Formula  Space group  Functional  Remark  Electronic density of states near the Fermi level (within about 0.4 eV) [states/eV per atom]
Sc8GeAs5  I-4, tetragonal  optB88-vdW  -  0.884
Hf4Bi7Sb  I-42m, tetragonal  r2SCAN meta-GGA  doubtful  0.337
CoRu3Cu2Al6  I4mm, tetragonal  mBEEF  doubtful: the average over energy may be far from the value at the Fermi level itself, and can even change the other way  0.285
NiAs-type AlP  -  DFT-LDA  -  0.191